Computed values

At the MN15-L level, AlB3P2As2 (space group P3m1, No. 156) (-2% equibiaxial strain in (0001)) shows a calculated electronic band gap of 0.00 eV. According to DFT-LDA, GeBi2Se4 (space group R-3m) (at 1 GPa) (remark: without LO-TO splitting) has a highest Γ-point phonon frequency of 189 cm⁻¹. According to r2SCAN meta-GGA, K4CdBi2 (space group R-3m) has a lowest optical-branch frequency at the BZ center (negative for an imaginary mode) of 18.81 cm⁻¹, a directionally averaged lattice thermal conductivity κ_L at 300 K of 0.793 W/mK, an in-plane (⊥ c) lattice thermal conductivity at 300 K of 0.861 W/mK, a lattice thermal conductivity κ_L along c at 300 K of 0.658 W/mK and an average lattice thermal conductivity of the isotopically pure crystal at 300 K of 0.794 W/mK. At the evGW@r2SCAN level, CsAg2YCl6 (space group R-3) shows a calculated electronic band gap of 6.46 eV.